DFT results

We ran MACE-MPA-0 (machine-learned potential) on SrAuSbTe₃ in No. 11 (remark: without LO-TO splitting) and found that its highest phonon wavenumber at q = 0 (without LO–TO splitting) is 142 cm^-1. When BaSrZr₂As₄O₁₆ in No. 12 is calculated with MACE-MPA-0 (machine-learned potential), the mean atomic volume is 16.4 Å3/atom.